First-principles data

| formula | space group | method | remark | result |
|---|---|---|---|---|
| BiBrHg2 | #156 | DFT-PBE | - | volume per atom 34.6 Å^3/atom |
| CoFe2Ni | #187 | DFT-PBEsol | doubtful | lattice constant c 8.109 Å |